Computed values

formula; symmetry; case; method; elastic strain energy [meV/atom]; applied uniaxial stress (σ > 0 for tension) [GPa]
Bi3 Co2 La9 Ni1; P-3m1, no. 164; +2.4% uniaxial deformation along [1-100]; r²SCAN; -2.273; -0.022
ordered Ba0.5Sr0.5O; P-6m2, no. 187; +2% uniaxial deformation along [11-20]; PET-MAD-S 1.6 (machine-learned potential); 1.888; 1.647